CdGa4Sb4S [R3m]
functional: HSE06 hybrid DFT
calculated band-gap energy: 0.8 eV